Calculated properties

r2SCAN meta-GGA run on SrPd3P (space group P4/nmm, #129) finished: real part ε1 of the complex permittivity for 633 nm light = 2.0, imaginary part of the dielectric function at 633 nm = 18
r2SCAN meta-GGA run on Ba2Ge2Si (space group C2/m, #12) finished: real part ε1 of the complex permittivity for 633 nm light = 4.2, imaginary part of the dielectric function at 633 nm = 12
r2SCAN meta-GGA run on Ba2Pd3InSn4 (space group P-4m2) finished: real part ε1 of the complex permittivity for 633 nm light = -5.1, imaginary part of the dielectric function at 633 nm = 16
r2SCAN meta-GGA run on LaRh2PdGa4 (space group R-3m, #166) finished: real part ε1 of the complex permittivity for 633 nm light = -2.7, imaginary part of the dielectric function at 633 nm = 15
r2SCAN meta-GGA run on HfNiPtIn (space group F-43m) finished: real part ε1 of the complex permittivity for 633 nm light = 2.3, imaginary part of the dielectric function at 633 nm = 14
r2SCAN meta-GGA run on LaAu3Al2 (space group Cmmm, #65) finished: real part ε1 of the complex permittivity for 633 nm light = -1.1, imaginary part of the dielectric function at 633 nm = 17
r2SCAN meta-GGA run on Y3RhPt2Sn3 (space group P-62m) finished: real part ε1 of the complex permittivity for 633 nm light = 9.2, imaginary part of the dielectric function at 633 nm = 19
r2SCAN meta-GGA run on Ta3CoAl2C (space group Fd-3m, #227) finished: real part ε1 of the complex permittivity for 633 nm light = 2.4, imaginary part of the dielectric function at 633 nm = 25
r2SCAN meta-GGA run on ScNiSi (space group Pnma, #62) finished: real part ε1 of the complex permittivity for 633 nm light = 3.2, imaginary part of the dielectric function at 633 nm = 19
r2SCAN+rVV10 run on Ba3Pt2 (space group R-3m) finished: real part ε1 of the complex permittivity for 633 nm light = 3.5, imaginary part of the dielectric function at 633 nm = 4.8
r2SCAN meta-GGA run on Nb4Ru4Ir (space group I4/mmm, #139) finished: real part ε1 of the complex permittivity for 633 nm light = 3.0, imaginary part of the dielectric function at 633 nm = 33
r2SCAN meta-GGA run on CaMn2Si2C (space group P4/mmm, #123) finished: real part ε1 of the complex permittivity for 633 nm light = -1.2, imaginary part of the dielectric function at 633 nm = 22
r2SCAN meta-GGA run on CaY2 (space group I4/mmm, #139) finished: real part ε1 of the complex permittivity for 633 nm light = -6.5, imaginary part of the dielectric function at 633 nm = 15
r2SCAN meta-GGA run on Ba3Pd4As4 (space group Pmmm) finished: real part ε1 of the complex permittivity for 633 nm light = 3.2, imaginary part of the dielectric function at 633 nm = 8.0
r2SCAN meta-GGA run on Ti4PTe5 (space group C2/m, #12) finished: real part ε1 of the complex permittivity for 633 nm light = 2.8, imaginary part of the dielectric function at 633 nm = 12
r2SCAN meta-GGA run on HfMn4Al8 (space group I4/mmm) finished: real part ε1 of the complex permittivity for 633 nm light = -1.1, imaginary part of the dielectric function at 633 nm = 16